{"compound": "Si(001)–Si4O5N2 interface", "system": "Si atom (bonded to 1 O at 1.62 Å, 1 F at 1.66 Å and 2 Si at 2.31 to 2.35 Å; bonded to the added F; 1.1 Å into the Si from the interface) at a regular Si-Si bond with added F (charge +1; 0.9 Å into the Si from the interface) in a stack", "method": "PBEsol ΔSCF on HSE06 geometries", "remark": "atoms' shifts narrowly missed their lab check; one small model of the interface; the frozen core made Si's shifts 12% too large in test molecules", "Si 2p binding energy shift with respect to the average in the interior of defect-free silicon [eV]": 2.26, "initial-state term of the Si 2p XPS chemical shift, measured from the mean peak position within the Si layer of the defect-free model [eV]": 1.60, "final-state component of the Si 2p CLS (vs. defect-free Si interior average) [eV]": 0.66}
{"compound": "amorphous SiO2 on amorphous InGaZnO4", "system": "Si atom (bonded to 4 O at 1.61 to 1.67 Å; 4.1 Å from the defect's centre; 1.2 Å into the amorphous SiO2 from the interface) at an O vacancy with added N (charge +5; 0.9 Å into the amorphous InGaZnO4 from the interface) in a stack", "method": "r2SCAN ΔSCF on HSE06 geometries", "remark": "atoms' shifts narrowly missed their lab check; one small model of the interface; includes a wider rearrangement of the stack; an unsure alignment; atoms move off their sites; the frozen core made Si's shifts 12% too large in test molecules", "defect-induced shift in the Si 2p binding energy of the same atom [eV]": 1.39}
{"compound": "cubic yttria", "system": "Si_Y–V_O, charge +1, on the Y site with 6 O at 2.25 to 2.33 Å, atom: Si with 3 O at 1.73 to 1.74 Å, part of the defect", "method": "HSE06 ΔSCF on r2SCAN geometries", "remark": "such values missed their lab check; the frozen core may make Si's shifts 10 to 20% too large", "ΔEB(Si 2p) relative to Si_Y (q = +1) [eV]": -1.50}
{"compound": "SiO2/GaN stack with interfaces on the polar GaN faces", "system": "Si atom (bonded to 3 O at 1.60 to 1.97 Å and 1 Si at 2.39 Å; 0.9 Å from the defect's centre; 2.0 Å into the amorphous SiO2 from the interface at the N face (000-1) of GaN) at an O vacancy (charge 0; 2.7 Å into the amorphous SiO2 from the interface at the N face (000-1) of GaN) in a stack", "method": "PBEsol ΔSCF on HSE06 geometries", "remark": "atoms' shifts narrowly missed their lab check; one small model of the interface; the frozen core made Si's shifts 12% too large in test molecules", "defect-induced shift in the Si 2p binding energy of the same atom [eV]": 0.03, "Si 2p binding-energy shift excluding final-state screening, vs. the same atom with no defect [eV]": 0.31, "final-state term of ΔEB(Si 2p) relative to the same atom in the defect-free model [eV]": -0.28}
{"compound": "SiO2/Si0.75Ge0.25(001) stack with the Si0.75Ge0.25 coherently strained to silicon", "system": "Si atom (bonded to 3 Si at 2.34 to 2.36 Å and 1 Ge at 2.37 Å; 4.9 Å from the defect's centre; 7.6 Å into the Si0.75Ge0.25 from the interface) at interstitial H (charge +1; 6.8 Å into the Si0.75Ge0.25 from the interface) in a stack", "method": "PBEsol ΔSCF on HSE06 geometries", "remark": "atoms' shifts narrowly missed their lab check; one small model of the interface; the alloy is an ordered stand-in; the frozen core made Si's shifts 12% too large in test molecules", "Si 2p binding energy shift referenced to the average in the interior of defect-free Si0.75Ge0.25 [eV]": 0.21, "initial-state term of the Si 2p XPS chemical shift, measured from the mean peak position within the Si0.75Ge0.25 layer of the defect-free model [eV]": 0.21, "Si 2p CLS, final-state term (zero at the mean line inside defect-free Si0.75Ge0.25) [eV]": 0.00}
{"compound": "HfSiO4", "space_group": "I41/amd", "system": "P on Si's site next to interstitial H, charge -2, atom: Si with 1 H at 1.55 Å, 4 O at 1.73 to 1.78 Å and 1 P at 2.30 Å, 1.5 Å from the defect", "method": "PBEsol ΔSCF on r2SCAN geometries", "remark": "such values missed their lab check; the frozen core may make Si's shifts 10 to 20% too large", "Si 2p core-level shift relative to the perfect crystal [eV]": -1.51}
{"compound": "HfO2/SiO2 bilayer on (001)-oriented Si0.75Ge0.25 epitaxially strained to the Si lattice", "system": "Si atom (bonded to 2 H at 1.48 to 1.49 Å, 1 O at 1.64 Å and 1 Ge at 2.38 Å; bonded to the added H; 0.2 Å into the amorphous SiO2 from the Si0.75Ge0.25/SiO2 interface at the channel's lower face) at interstitial H (charge 0; spin moment 1 μB; 1.4 Å into the amorphous SiO2 from the Si0.75Ge0.25/SiO2 interface at the channel's lower face) in a stack", "method": "PBEsol ΔSCF on HSE06 geometries", "remark": "atoms' shifts narrowly missed their lab check; one small model of the interface; the alloy is an ordered stand-in; the mean of any spin-split line; the frozen core made Si's shifts 12% too large in test molecules", "defect-induced shift in the Si 2p binding energy of the same atom [eV]": 0.05}
{"compound": "pseudomorphic Si0.75Ge0.25 on Si(001)", "system": "Si atom (bonded to 3 Si at 2.35 to 2.40 Å; 2.1 Å from the defect's centre; 7.6 Å into the Si from the other interface) at a Si vacancy (charge -1; spin moment 1 μB; 7.5 Å into the Si from the interface) in a stack", "method": "r2SCAN ΔSCF on HSE06 geometries", "remark": "atoms' shifts narrowly missed their lab check; one small model of the interface; the mean of any spin-split line; includes a move of the unpaired electrons, which photoemission may not show; the frozen core made Si's shifts 12% too large in test molecules; includes this model's interface dipole", "Si 2p binding energy shift referenced to the average in the interior of defect-free Si0.75Ge0.25 [eV]": -0.99}
{"compound": "Si(001)–Si3N4 interface", "system": "Si atom (bonded to 3 N at 1.71 to 1.80 Å and 1 Si at 2.26 Å; 2.3 Å from the defect's centre; 3.6 Å into the amorphous Si3N4 from the interface) at an N vacancy (charge -1; 3.2 Å into the amorphous Si3N4 from the interface) in a stack", "method": "HSE06 ΔSCF", "remark": "atoms' shifts narrowly missed their lab check; one small model of the interface; the frozen core made Si's shifts 12% too large in test molecules", "defect-induced shift in the Si 2p binding energy of the same atom [eV]": -1.58}
{"compound": "Si(001)/SiO2/HfO2 stack", "system": "Si atom (bonded to 1 H at 1.60 Å, 2 O at 1.67 to 1.75 Å and 2 Si at 2.32 to 2.38 Å; bonded to the added H; 0.5 Å into the Si from the Si/SiO2 interface at the channel's upper face) at interstitial H (charge -1; 0.9 Å into the Si from the Si/SiO2 interface at the channel's upper face) in a stack", "method": "PBEsol ΔSCF on HSE06 geometries", "remark": "atoms' shifts narrowly missed their lab check; one small model of the interface; the frozen core made Si's shifts 12% too large in test molecules", "Si 2p binding energy shift with respect to the average in the interior of defect-free silicon [eV]": 0.59, "initial-state term of the Si 2p XPS chemical shift, measured from the mean peak position within the Si layer of the defect-free model [eV]": 0.04, "final-state component of the Si 2p CLS (vs. defect-free Si interior average) [eV]": 0.55}
{"compound": "Si(110)–SiO2 interface", "system": "Si atom (bonded to 2 O at 1.60 to 1.61 Å, 1 Cl at 2.03 Å and 1 Si at 2.32 Å; bonded to the added Cl; 1.3 Å into the amorphous SiO2 from the interface) at a Si dangling bond (backed by two O and one Si) with added Cl (charge 0; 1.8 Å into the amorphous SiO2 from the interface) in a stack", "method": "r2SCAN ΔSCF on HSE06 geometries", "remark": "atoms' shifts narrowly missed their lab check; one small model of the interface; the frozen core made Si's shifts 12% too large in test molecules; includes this model's interface dipole", "Si 2p binding energy shift with respect to the average in the interior of defect-free silicon [eV]": 2.60}
{"compound": "SiO2/4H-SiC(1-100) interface", "system": "Si atom (bonded to 1 O at 1.76 Å and 3 C at 1.81 Å; 0.0 Å from the defect's centre; 0.6 Å into the 4H-SiC from the interface) at a Si dangling bond (backed by three C) (charge +1; 0.6 Å into the 4H-SiC from the interface) in a stack", "method": "r2SCAN ΔSCF on HSE06 geometries", "remark": "atoms' shifts narrowly missed their lab check; one small model of the interface; the frozen core made Si's shifts 12% too large in test molecules", "defect-induced shift in the Si 2p binding energy of the same atom [eV]": 1.93}